According to mBJ, ScInSi₂O₇ (space group C2) (at 6 GPa) has a calculated smallest direct gap of 6.002 eV.

At the r²SCAN+rVV10 level, CdTiSb₂ (space group R3m) shows a calculated band gap of 0.00 eV.